DFT results

Nb<sub>2</sub>VRh in P4<sub>2</sub>/mmc, zirconium incorporated on the vanadium sublattice (Zr<sub>V</sub>), 1 in 8 | r2SCAN | electronic DOS in a window of about ±0.4 eV centered on the Fermi energy: 0.883 states/eV per atom
pilsenite (Bi<sub>4</sub>Te<sub>3</sub>) in R-3m, yttrium incorporated on the bismuth sublattice (YBi) (6-fold site), 1 in 16 | HISS | theoretical energy gap between occupied and unoccupied states: 0.126 eV
Cd<sub>2</sub>HgSe<sub>3</sub> in R3, magnesium incorporated on the cadmium sublattice (MgCd) (site 2 of 2), 1 in 8 | HSE06 | energy of substitution: -1.26 eV
BaAu<sub>2</sub>SnS<sub>4</sub> in C222<sub>1</sub>, indium incorporated on the tin sublattice (InSn), 1 in 4 | HSE06 (remark: doubtful: it includes the strain energy of another functional's geometry) | energy of substitution: 0.62 eV